| compound | space group | case | functional | remark | result |
|---|---|---|---|---|---|
| FePtPd2 | No. 225 | - | rSCAN | - | density of states within about 0.2 eV of the Fermi level 0.677 states/eV per atom; mean Fermi velocity 3.396 10⁵ m/s; spin polarisation near the Fermi level -35.17 %; largest spin moment on one atom 3.466 μB |
| RbNb2O5 | No. 65 | -0.75% equibiaxial strain in (001) | GGA-PBEsol | - | density of states within about 0.2 eV of the Fermi level 0.199 states/eV per atom; energy relative to the unstrained cell 2.213 meV/atom; mean in-plane stress, positive in tension -3.517 GPa |
| hafnium(IV) selenide (HfSe2) | No. 194 | - | LDA | doubtful | density of states within about 0.2 eV of the Fermi level 0.185 states/eV per atom |
| K3Au3Bi2 | No. 187 | - | r²SCAN | - | density of states within about 0.2 eV of the Fermi level 0.305 states/eV per atom |